Calculated properties

Ga1 In1 S5 Sr2 in Cmc2₁, No. 36, at 300 K by r2SCAN → median free path of the heat carriers 13 nm, median group velocity of heat-carrying phonons 2.2 km/s, median heat-carrier lifetime 5.6 ps
defect chalcopyrite CdIn2Te4 in I-4, electrons by HSE06+SOC → absolute Seebeck coefficient S(T = 600 K) at doping level N = 1e+18 cm⁻³ -342 uV/K, absolute Seebeck coefficient S(T = 600 K) at doping level N = 1e+19 cm⁻³ -169 uV/K, absolute Seebeck coefficient S(T = 600 K) at doping level N = 1e+20 cm⁻³ -107 uV/K
Sr2FeRhO6 in R-3 by r²SCAN+U → O c-axis RMS displacement at 298 K 0.100 Å, √⟨u_⊥c²⟩ of O at 298 K 0.094 Å
yttrium tetraboride in P4/mbm, No. 127 by r²SCAN+SOC (remark: The undoped crystal's own electrons and holes change the coefficient by 10 μV/K or more up to 10²¹ per cm³ at 300 K, up to 10²¹ at 600 K and up to 10²¹ at 900 K, and the second set's often at heavier doping and lower temperature too. Those values hang on the overlap, and on giving electrons and holes the same relaxation time. r2SCAN can close a real gap. HSE06 gives these bands no gap) → intrinsic a-axis conductivity per unit relaxation time (σa/τ) at room temperature 170 ×10¹⁸ per Ω m s, intrinsic a-axis conductivity per unit relaxation time (σa/τ) at T = 600 K 170 ×10¹⁸ per Ω m s, intrinsic a-axis conductivity per unit relaxation time (σa/τ) at T = 900 K 170 ×10¹⁸ per Ω m s, conductivity-to-relaxation-time ratio (undoped, c direction, 300 K) 360 ×10¹⁸ per Ω m s, conductivity-to-relaxation-time ratio (undoped, c direction, 600 K) 360 ×10¹⁸ per Ω m s, conductivity-to-relaxation-time ratio (undoped, c direction, 900 K) 370 ×10¹⁸ per Ω m s
RuPSe in P21/c by r2SCAN (remark: without LO-TO splitting) → maximum zone-center phonon frequency (no LO-TO splitting) 382 1/cm
BiAlSe3 in Ama2 by r²SCAN and r²SCAN+rVV10 → high-frequency dielectric constant ε∞ 7.56, phonon contribution to the static permittivity 7.72, refractive index 2.75, birefringence magnitude 0.497, normal-incidence reflectivity from ε∞ 0.218, electronic part of the polarisability (αel) 23.9 Å³ per formula unit
MnV2Se2S2 in C2/m, at 300 K by r2SCAN → cutoff frequency for 50% of the phonon heat transport in 100 nm grains 74 1/cm, cutoff frequency for 90% of the phonon heat transport in 100 nm grains 212 1/cm
cadmium indium selenide in I4̄2m, No. 121, at 600 K by r²SCAN+rVV10 → lattice contribution to the thermal conductivity 2.0 W/m-K, isotopically pure κph 2.0 W/m-K, lattice thermal conductivity at a crystallite size of 100 nm 1.5 W/m-K, thermal diffusivity of the lattice 1.4 mm²/s, isochoric volumetric heat capacity 1.44 MJ/(m³ K), heat-capacity-weighted anharmonic linewidth (% of frequency) 2.7
MgAl2Si2 in P-3m1 by r2SCAN → lattice vibrational free energy at 50 K 45 meV/atom, lattice vibrational free energy at 100 K 43 meV/atom, lattice vibrational free energy at 200 K 31 meV/atom, lattice vibrational free energy at 298 K 9 meV/atom, lattice vibrational free energy at 600 K -98 meV/atom, lattice vibrational free energy at 1000 K -297 meV/atom
Re2SbO6 in C2/c, electrons by r²SCAN+SOC (remark: The undoped crystal's own electrons and holes change the coefficient by 10 μV/K or more up to 10²¹ per cm³ at 300 K, up to 10²¹ at 600 K and up to 10²¹ at 900 K, and the second set's often at heavier doping and lower temperature too. Those values hang on the overlap, and on giving electrons and holes the same relaxation time. r2SCAN can close a real gap. HSE06 gives these bands no gap) → absolute Seebeck coefficient S(T = 300 K) at doping level N = 1e+18 cm⁻³ -9 uV/K, absolute Seebeck coefficient S(T = 300 K) at doping level N = 1e+19 cm⁻³ -9 uV/K, absolute Seebeck coefficient S(T = 300 K) at doping level N = 1e+20 cm⁻³ -9 uV/K, absolute Seebeck coefficient S(T = 300 K) at doping level N = 1e+21 cm⁻³ -3 uV/K
C₁₁H₁₀Cl₂N₄OZn in Fdd2, No. 43 by r²SCAN and r²SCAN+rVV10 (remark: signs depend on the cell's orientation) → electronic EO coefficient r33^el 0.89 pm/V, electronic EO coefficient r13^el 1.02 pm/V, electronic EO coefficient r51^el 1.10 pm/V, electronic EO coefficient r23^el 0.44 pm/V, electronic EO coefficient r42^el 0.44 pm/V
dolomite calcium magnesium carbonate in R3̄, No. 148 by r2SCAN → mean static relative permittivity εs 7.4, mean polar optical phonon energy 62 meV, mean phonon energy 71 meV [observed: static permittivity 6.8 (dolomite)]